bare (111)-oriented platinum surface, surface Pt atom (bonded to 9 Pt, and to Ti of the adsorbate; 0.1 Å above the adsorbate-free surface's top heavy atom) beside the adsorbed product of the step TiCl4 → TiCl3* + Cl*, adsorbed at a surface density of 0.94 × 10¹⁴ per cm² by r²SCAN ΔSCF on r²SCAN+rVV10 geometries (remark: its lab check passed, but had no case like this; the program warned about the relaxation's electronic state; the product may have lower forms) → binding energy of the Pt 4f7/2 photoemission line (zero at the Fermi level, calibrated using one measured line) 71.62 eV, Pt 4f7/2 relative binding energy (substrate line set to zero) 0.56 eV, initial-state part of BE(Pt 4f7/2) − BE(substrate Pt 4f7/2) 0.15 eV, final-state term of ΔE_B(Pt 4f7/2) relative to the substrate peak 0.41 eV